According to r2SCAN+SOC, a neutral Rh antisite on the Y site in tetragonal Rh3Sc2Y (P4/mmm) (calculated in a cell of 24 atoms) has a density of electronic states g(E) within roughly 0.4 eV on either side of the Fermi level of 0.537 states/eV per atom.
According to r²SCAN, Ca3MnN3 (Cmcm) has a computed widest band gap in the vicinity of the Fermi level of 0.450 eV and a computed E_LUMO − E_HOMO of 0.450 eV.
At the PBEsol level, orthorhombic Sn3Pd2Ni6Sb (Pmm2) shows a compression modulus of 145 GPa.
At the BEEF-vdW level, a (010)-oriented monoclinic ordered Sc0.5Ga0.5N surface (C2/m) (7.7-Å-thick slab) (remark: doubtful: it includes the strain energy of another functional's geometry) shows a surface energy per unit area of 2.27 J m-2.
According to vdW-DF3-opt2, Se substituting for S (site 1 of 3) in In2S3 (I41/amd) (1 in 24) has a computed widest band gap in the vicinity of the Fermi level of 0.725 eV and a computed E_LUMO − E_HOMO of 0.725 eV. Experimentally, undoped In2S3 (I41/amd) has a band gap of 2.1 eV.
At the HSE06 level, a (100)-oriented tetragonal TiYGe surface (I4/mmm) (4.0-Å-thick slab) shows a computed band gap of 0.00 eV.
According to HSE06, Nb replacing vanadium (next to 8 V) in cubic RuV7 (Im-3m) (substituted fraction x = 1/28) has a substitution energy of 0.37 eV.
At the r²SCAN level, In replacing P in orthorhombic Mg2PN3 (Cmc21) (substituted fraction x = 1/8) shows a lattice parameter a of 9.825 Å, a unit-cell parameter b of 5.693 Å, a cell length c of 4.800 Å, a ⟨dNN⟩ (dopant site, 4-fold coordination) of 2.069 Å and a relative variation of the volume per atom of 3.749 %.
At the PBEsol level, Ti3GaN (P4/mbm) shows a lowest optical phonon frequency at Γ (imaginary shown as negative) of 86.24 cm-1.
According to HSE06, a neutral Sc vacancy (site 2 of 2) in monoclinic AuScOSe (P21) (32-atom simulation cell, with respect to the elemental phases) (remark: doubtful: it includes the strain energy of another functional's geometry) has a defect formation enthalpy ΔHf of 7.40 eV.
At the r²SCAN level, AuInSn (F-43m) shows a lattice parameter a of 6.638 Å.
At the r2SCAN+rVV10 level, a (11-20)-oriented trigonal Al2Ni3PdHf2 surface (P3m1) (8.2-Å-thick slab) shows a work function Φ of 4.51 eV.
According to vdW-DF3-opt2, Nb replacing W in a sheet of ordered W0.5Mo0.5Te2 (substituted fraction x = 1/6) has a computed widest band gap in the vicinity of the Fermi level of 0.977 eV and a computed E_LUMO − E_HOMO of 0.000 eV.
At the HSE06 level, the (110) surface of Ti2Nb2CN3 (P4mm) (10.8 Å film) shows a work function Φ of 3.06 eV.
According to r2SCAN+SOC, Zr5NbB5 (C2/m) has a density of electronic states g(E) within roughly 0.4 eV on either side of the Fermi level of 0.469 states/eV per atom.
According to LDA, a (11-20)-oriented rhombohedral Co3Mn3Si2 surface (R3m) (7.9-Å-thick slab) has a work function Φ of 4.30 eV.
According to HSE06, the (100) surface of Na4InBr5 (I4/m) (4.8 Å film) has a surface energy per unit area of 0.17 J m-2.
According to r²SCAN, Ni replacing Co in hexagonal Co3Ta (P63/mmc) (substituted fraction x = 1/18) has a substitution energy of -0.33 eV.
At the HSE06 level, Pd substituting for Rh (site 2 of 4) in Ca3Rh8In (R3m) (1 in 32) shows a substitution energy of -0.50 eV.
At the TM level, a neutral Ga vacancy (next to 1 N) in trigonal AlGa2N2P (P3m1) (calculated in a cell of 24 atoms) shows a density of electronic states g(E) within roughly 0.4 eV on either side of the Fermi level of 0.132 states/eV per atom.
According to HSE06, trigonal NiCo2Si3 (P-3m1) (remark: doubtful: it includes the strain energy of another functional's geometry) has a heat of formation of -0.20 eV per atom.
According to HSE06, a (100)-oriented tetragonal Tl2BeSiTe4 surface (I-42m) (4.2-Å-thick slab) has an E_vac − E_CBM of 4.64 eV.
At the r²SCAN level, monoclinic ZnY6Se5 (C2/m) shows a lattice parameter a of 7.104 Å, a unit-cell parameter b of 12.28 Å and a cell length c of 7.089 Å.
At the PBEsol level, vanadium replacing Mo in tetragonal CoRuMoTi3 (P4mm) (substituted fraction x = 1/4) shows a density of electronic states g(E) within roughly 0.4 eV on either side of the Fermi level of 0.835 states/eV per atom.
At the MACE-MPA-0 (machine-learned potential) level, a neutral Se vacancy (site 2 of 2) in monoclinic SnHgCu2Se3Te (Cm) (32-atom simulation cell, with respect to the elemental phases) shows a defect formation enthalpy ΔHf of 1.29 eV.
According to r²SCAN, a (10-10)-oriented rhombohedral AuPd2Ba surface (R-3m) (5.3-Å-thick slab) has an average nearest-neighbor distance of 2.795 Å, a film thickness t from the outermost nuclear positions of 4.381 Å and a shortest interatomic distance d_min of 2.697 Å.
According to PBEsol, Bi replacing As in a sheet of Ni5AsTe2 (substituted fraction x = 1/4) has a work function Φ of 4.24 eV.
At the HSE06 level, a neutral Se-on-S antisite in a sheet of ZnPSeS2 (30-atom cell) shows a computed widest band gap in the vicinity of the Fermi level of 2.923 eV and a computed E_LUMO − E_HOMO of 2.923 eV.
According to vdW-DF-cx, tetragonal NiPd3 (I4/mmm) has a magnetic moment of 0.41 μ_B/atom.
According to r²SCAN, a neutral Se-on-Pb antisite (site 1 of 2) in Pb2SeTe (C2/m) (36-atom cell, from the pure elements) (remark: doubtful) has a defect formation enthalpy ΔHf of 1.99 eV.
At the HSE06 level, Co replacing Rh in rhombohedral NiRh3La2 (R-3m) (substituted fraction x = 1/12) shows a density of electronic states g(E) within roughly 0.4 eV on either side of the Fermi level of 0.487 states/eV per atom.
According to WC, TaNb6Mo2 (C2/m) has a density of electronic states g(E) within roughly 0.2 eV on either side of the Fermi level of 1.075 states/eV per atom.